r2SCAN predicts that the V-Ga compound V3Ga (space group #123) has a Vzz(Ga) of 3.64 ×10²¹ V/m², an EFG asymmetry parameter η at the Ga site of 0.00, a size of the Ga NMR quadrupolar coupling CQ of 15.1 MHz and a position of the highest-frequency peak in the gallium NQR spectrum of 7.53 MHz.

r2SCAN gives Cs3Rb3MgF8 (space group R-3m) a mean Cs Bader volume of 34.1 Å3, a mean Rb Bader volume of 26.0 Å3, a mean Mg Bader volume of 4.8 Å3 and a mean F Bader volume of 17.1 Å3.

r²SCAN+rVV10 gives Cl8 Re2 S1 (space group #12) a calculated smallest direct band-gap energy Eg,dir of 0.32 eV and a calculated fundamental gap including spin–orbit effects of 0.09 eV.

r²SCAN+U predicts that the nickel iron palladium oxide Ni2FePdO6 (space group #146) has an average net Bader charge per Ni atom of 1.41 e, an average net Bader charge per Fe atom of 1.91 e, an average net Bader charge per Pd atom of 1.49 e and an average net Bader charge per O atom of -1.03 e.

HSE06 gives C6H8N4S (space group C2/c) a calculated smallest direct band-gap energy Eg,dir of 3.93 eV and a calculated fundamental gap including spin–orbit effects of 3.90 eV.

r²SCAN+U predicts that F7 O5 V4 (space group #1) has a modulus of rigidity of 47.3 GPa, a Young modulus of 96.0 GPa, a Poisson's ratio of 0.02, a density ρ of 3.48 g/cm3, a bulk modulus −V(∂P/∂V) of 26.2 GPa and an elastic anisotropy index Aᵁ of 2.4.

r²SCAN+U+rVV10 predicts that the copper manganese bromide Cu5MnBr12 (space group #12) has an atomic volume of 25.2 Å³/atom.

r²SCAN+rVV10 predicts that S4 Se2 Ti3 (space group #156) has a mean Ti Bader volume of 8.9 Å3, a mean Se Bader volume of 27.4 Å3 and a mean S Bader volume of 25.1 Å3.

r²SCAN+U+rVV10 predicts that the potassium nickel bromide K4NiBr6 (space group #167) has a mean K Bader volume of 21.4 Å3, a mean Ni Bader volume of 11.7 Å3 and a mean Br Bader volume of 39.1 Å3.

r2SCAN predicts that the Ni-In compound NiIn2 (space group #225) has a ħω_p (intraband, unscreened) of 7.76 eV, a lowest plasmon frequency of 12.44 eV, a negative of the ratio of the real to the imaginary part of the permittivity at 633 nm of 0.10, a solar absorptance of an opaque sample of 30 %, a visible light transmittance of a 10 nm film of 25 % and an absorptive part ε2 of the interband dielectric function averaged from 800 to 2500 nm of 14.

r2SCAN gives the sodium tin sulfide Na4SnS4 (space group #114) a modulus of rigidity of 12.0 GPa, a Young modulus of 31.1 GPa, a Poisson's ratio of 0.30, a density ρ of 2.64 g/cm3, a bulk modulus −V(∂P/∂V) of 25.1 GPa and an elastic anisotropy index Aᵁ of 0.71. Measurements on Na4SnS4 (P-421c) find a density of 2.637 g/cm³ (tetragonal, calculated from the measured cell, X-ray).

r2SCAN predicts that Ba3PdAu (space group C2/m) has an average net Bader charge per Ba atom of 1.06 e, an average net Bader charge per Pd atom of -1.62 e and an average net Bader charge per Au atom of -1.57 e.

r²SCAN+rVV10 gives Br8 Cs1 H2 Tc1 (space group #2) a Vzz(Cs) of -3.59 ×10²¹ V/m², an EFG asymmetry parameter η at the Cs site of 0.75, a size of the Cs NMR quadrupolar coupling CQ of 0.298 MHz, a position of the highest-frequency peak in the cesium NQR spectrum of 0.060 MHz, a Vzz(Tc) of -5.98 ×10²¹ V/m² and an EFG asymmetry parameter η at the Tc site of 0.62.

r2SCAN predicts that the Zr-Ti-Bi compound Zr2TiBi (space group #123) has a spectral reflectance R(λ) at 450 nm of 52 %, a spectral reflectance R(λ) at 550 nm of 52 %, a spectral reflectance R(λ) at 633 nm of 52 % and a spectral reflectance R(λ) at 650 nm of 52 %.

r2SCAN gives LaCePd6 (space group P4/mmm) an average net Bader charge per La atom of 1.47 e, an average net Bader charge per Ce atom of 1.50 e and an average net Bader charge per Pd atom of -0.49 e.

r2SCAN predicts that O5 S1 Sn1 (space group #15) has a bulk modulus −V(∂P/∂V) of 64.7 GPa.

r2SCAN predicts that Cm2H4Te (space group #166) has a Cm–H nearest-neighbor distance of 2.28 Å and a Cm–Te nearest-neighbor distance of 3.18 Å.

r²SCAN+rVV10 predicts that the potassium protactinium uranium telluride K2PaUTe4 (space group #10) has a number of electrons in occupied 5f states per U atom of 3.1, a DOS-weighted average of E − EF over occupied U 5f states of -0.87 eV, a number of electrons in occupied 5s states per Te atom of 1.7, a DOS-weighted average of E − EF over occupied Te 5s states of -11.57 eV, a number of electrons in occupied 5p states per Te atom of 4.6 and a DOS-weighted average of E − EF over occupied Te 5p states of -3.21 eV.

r2SCAN predicts that the scandium tin oxide Sc2SnO2 (space group #139) has a dip position in the reflection spectrum of 420 nm and a dip reflectivity R_dip of 31 %.

r²SCAN+rVV10 gives Cl6 Pb1 Sb1 Tl1 (space group #163) a shortest Sb–Cl distance of 2.67 Å, a shortest Pb–Cl distance of 2.89 Å and a shortest Tl–Cl distance of 3.15 Å.

r2SCAN predicts that Mg6Zn2Sn (space group Immm) has an imaginary part of the interband dielectric function at 0.5 eV of 146, an imaginary part of the interband dielectric function at 0.75 eV of 71, an imaginary part of the interband dielectric function at 1 eV of 56, an imaginary part of the interband dielectric function at 1.25 eV of 43, an imaginary part of the interband dielectric function at 1.5 eV of 36 and an imaginary part of the interband dielectric function at 2 eV of 21.

r2SCAN predicts that YSc4S5 (space group Immm) has a number of electrons in occupied 4d states per Y atom of 2.3, a number of electrons in occupied 3d states per Sc atom of 2.0, a DOS-weighted average of E − EF over occupied Sc 3d states of -3.53 eV, a number of electrons in occupied 3p states per S atom of 4.7 and a DOS-weighted average of E − EF over occupied S 3p states of -5.65 eV.

r²SCAN+U gives the barium yttrium chromium oxide Ba2YCrO6 (space group #225) a size of the O NMR quadrupolar coupling CQ of 1.97 MHz and a position of the highest-frequency peak in the oxygen NQR spectrum of 0.544 MHz.

r²SCAN+rVV10 predicts that Mn1 Sb4 Se7 (space group #8) has an atomic volume of 26.9 Å³/atom.

r2SCAN predicts that the Mg-Sn compound Mg3Sn5 (space group #65) has an atomic volume of 24.6 Å³/atom.

r²SCAN + spin-orbit coupling gives the Fe-Co-Pd compound Fe6CoPd (space group #166) a local orbital moment on Co for spin quantisation along the c axis of 0.067 μ_B, a local orbital moment on Pd for spin quantisation along the c axis of 0.050 μ_B, a Co orbital moment for magnetization along the a axis of 0.067 μ_B and a Pd orbital moment for magnetization along the a axis of 0.050 μ_B.

r2SCAN gives the Fe-Pt compound FePt5 (space group #123) a modulus of rigidity of 70.7 GPa, a Young modulus of 194 GPa, a Poisson's ratio of 0.37, a density ρ of 19.2 g/cm3, a bulk modulus −V(∂P/∂V) of 247 GPa and an elastic anisotropy index Aᵁ of 0.98.

r2SCAN predicts that Fr1 K2 O8 P2 Sc1 (space group #164) has a shortest P–O distance of 1.51 Å, a shortest Sc–O distance of 2.10 Å, a shortest K–O distance of 2.78 Å and a shortest Fr–O distance of 3.27 Å.

r2SCAN gives YPdAu2 (space group Fmmm) a formation energy from the elements of -0.79 eV atom⁻¹.

r²SCAN+U gives the zinc vanadium fluoride ZnVF5 (space group #14) a shortest V–F distance of 1.88 Å and a shortest Zn–F distance of 1.94 Å.

r²SCAN+rVV10 gives the rubidium bismuth zinc telluride RbBiZnTe3 (space group #11) a centre of gravity of the occupied Zn 3d states with respect to the top of the valence band of -6.68 eV, a number of electrons in occupied 5s states per Te atom of 1.9, a centre of gravity of the occupied Te 5s states with respect to the top of the valence band of -10.30 eV, a number of electrons in occupied 5p states per Te atom of 4.8 and a centre of gravity of the occupied Te 5p states with respect to the top of the valence band of -1.67 eV.

r2SCAN predicts that ordered In0.5Ga4.5Sn (space group #123) has an imaginary part of the interband dielectric function at 0.5 eV of 208, an imaginary part of the interband dielectric function at 0.75 eV of 144, an imaginary part of the interband dielectric function at 1 eV of 90, an imaginary part of the interband dielectric function at 1.25 eV of 60, an imaginary part of the interband dielectric function at 1.5 eV of 45 and an imaginary part of the interband dielectric function at 2 eV of 20.